Computed values

Ca5Pd2Ag (space group I4/mcm, no. 140) | r²SCAN | mean interband ε2 from 800 to 2500 nm 33